Computed values

According to DFT (r2SCAN), migration of the He interstitial in NbAl3 (niobium trialuminide) (I4/mmm) (remark: not checked against measurements; one hop wasn't confirmed by a DFT saddle, so a barrier may be higher) has a migration energy Em within the (001) plane excluding ZPE of 0.88 eV and a ZPE-corrected diffusion barrier in the (001) plane of 0.83 eV.